Simulation summary

Calculations on monoclinic ZnSiO3(100) grown on tetragonal MgF2(101) with r2SCAN+rVV10 with HSE06 band edges yield a valence offset (film less substrate) of 1.48 eV and a conduction offset (film less substrate) of -2.61 eV.